Simulation summary

## amorphous InGaZnO4 generated with a cooling rate of 270 K/ps, Zn atom (bonded to 4 O; 3.81 Å from the defect) at interstitial H (charge +1; as a hydroxyl; nearest metals Ga at 2.5 Å, In at 2.7 Å, Zn at 3.0 Å, In at 3.2 Å and Ga at 3.6 Å)
LAK on r2SCAN geometries results
remark: such values missed their lab check; a learned potential made the glass
zinc-67 quadrupolar coupling C_Q: -23.5 MHz